First-principles data

DFT-LDA gives Cs2NaLiTeSe (space group I212121) a mixing enthalpy with respect to P$\bar{4}$m2 Cs$_{2}$NaLiTe$_{2}$ and P$\bar{4}$m2 Cs$_{2}$NaLiSe$_{2}$ of 11.61 meV atom⁻¹ and a directional harmonic mean hole mass ⟨1/m$_{h}$*⟩⁻¹ of 0.837 m_e.

r2SCAN-L predicts that Al4NP2As (space group Pmm2) has a theoretical VBM–CBM gap of 0.00 eV.

r²SCAN predicts that a neutral Mg antisite on the La site in MgLaNi$_{2}$Si$_{2}$ (space group P$\bar{3}$m1, #164) (supercell size: 24 atoms, reference: pure elements) has an energy of formation of 2.62 eV.

r²SCAN predicts that a neutral Cl vacancy (1-fold site) in manganese(IV) chloride (MnCl$_{4}$) (space group P2/c, #13) (simulation box of 30 atoms) has a net spin magnetization integrated over the cell of 19 μ_B and a maximum site-projected spin moment of 3.604 μ_B.

MACE-MPA-0 (machine-learned potential) predicts that ordered Mg$_{0.25}$Cd$_{0.25}$Zn$_{0.5}$Se$_{0.25}$S$_{0.75}$ (space group Cm, #8) has a transverse sound velocity v$_{t}$ of the polycrystalline aggregate of 2.359 km/s and a Debye temperature Θ$_{D}$ from the average sound velocity of 275.6 K.

PET-MAD-S 1.6 (machine-learned potential) gives a Hg substitutional on Zn in ScZr$_{2}$Rh$_{4}$Zn (space group R$\bar{3}$m, #166) (1 of 4 replaced) a substitution energy E$_{sub}$ of 0.61 eV.

DFT-LDA predicts that a neutral vacant chlorine site in Al2Te2ClBr (space group Cm) (36-atom simulation cell) has a net spin magnetization integrated over the cell of 1 μ_B and a maximum site-projected spin moment of 0.168 μ_B.

HSE predicts that the (010) surface of Fe2P2O7 (space group C2/m) (4.0 Å film) has a magnetic moment of 0.73 Bohr magnetons per atom.

MACE-MPA-0 (machine-learned potential) predicts that the (010) surface plane of chromic oxide (Cr$_{2}$O$_{3}$) (space group Immm, #71) (5.8 Å slab) (remark: not the ground state) has a γ$_{surf}$ of 1.29 J/m².

TASK predicts that a neutral Al antisite on the Fe site in TaRuFeAl (space group F$\bar{4}$3m, #216) (simulation box of 32 atoms) (remark: doubtful) has a theoretical ε(lowest unoccupied) − ε(highest occupied) of 0.000 eV.

GGA-PBEsol gives a (110) film of WIr$_{2}$Al (ca. 10 Å thick, outermost aluminum exchanged for silver) an electron work function of 5.10 eV.

GGA-PBEsol gives a Mn substitutional on Co in Fe$_{9}$Co$_{2}$Pt (space group P4/mmm, #123) (1 of 4 replaced) an a-axis lattice constant of 4.006 Å, a c of 8.578 Å, a ⟨d⟩ from the doped site to its 8 NNs of 2.420 Å and a ΔV/V (per-atom volumes) of -0.593 %.

r²SCAN predicts that a neutral Ti vacancy in Hf$_{2}$TiS$_{2}$Se$_{4}$ (space group P$\bar{3}$m1, #164) (simulation box of 36 atoms) has a near-Fermi-level density of states (DOS, window half-width ≈ 0.4 eV) of 0.286 states/eV per atom.

r²SCAN gives a P substitutional on S (site 2 of 4) in ZrSn$_{3}$S$_{6}$Te$_{2}$ (space group Cm, #8) (1 of 12 replaced) an a-axis lattice constant of 13.06 Å, a lattice parameter b of 8.008 Å, a c of 7.337 Å, a ⟨d⟩ from the doped site to its 3 NNs of 2.578 Å and a ΔV/V (per-atom volumes) of 0.003 %.

GGA-PBEsol predicts that Li4ZnN2 (space group C2/m) has a median of the energy distribution of optical transitions of 4.819 eV.

PBEsol+D3 gives ordered Ba$_{0.5}$Sr$_{0.5}$O (space group P4/mmm, #123) an elastic constant C$_{44}$ of 42.70 GPa, a polycrystalline Poisson's ratio ν (Hill average) of 0.260, a polycrystalline P-wave velocity of 5.180 km/s, a transverse sound velocity v$_{t}$ of the polycrystalline aggregate of 2.952 km/s and a Debye temperature Θ$_{D}$ from the average sound velocity of 367.8 K.